Within DFT-HSE06, diffusion of interstitial N in ZnSe (+1 charge state, unpaired electrons: 2) (remark: If the spin changes on the way, to 0 unpaired electrons, the barrier in r2SCAN could be as low as 0.99 eV; If the spin changes on the way, to 0 unpaired electrons, the barrier in HSE06 could be as low as 1.06 eV; In r2SCAN, in the smaller cell, this record's own spin lies at only 0.99 eV at the highest saddle of the path with 0 unpaired electrons; this method missed its lab check) is found to have a 3D migration barrier of 1.35 eV.

Within DFT-r2SCAN, a randomly mixed alloy of CuB0.5Ga0.5Se2 [I-42d, #122] is found to have a mixing energy of 26.3 meV atom⁻¹, a symmetric Margules parameter W of 0.420 eV per shared site, a density of 5.64 g/cm^3 and a (V − V_Vegard)/V_Vegard of 0.0 %.